When N_O near the interface of an a-SiO$_{2}$ layer on a-InGaZnO$_{4}$ (model #2) (depth in a-InGaZnO$_{4}$ = 1.5 Å, relative to interface 1) is calculated with HSE (remark: one site in one model; the glass itself may hold the carrier; the defect moves or rebonds away from this site; an unsure charge correction; this method missed its lab check), the (+4/+1) charge transition level above the a-InGaZnO$_{4}$ VBM is 1.90 eV and the (+4/0) charge transition level above the a-InGaZnO$_{4}$ VBM is 1.94 eV.